DFT results

Crystal, Case, Functional, Substitutional energy [eV]
tetragonal MoGe2, "tungsten dopant on a molybdenum site (W(Mo)), 1 out of 9", PBE, 0.64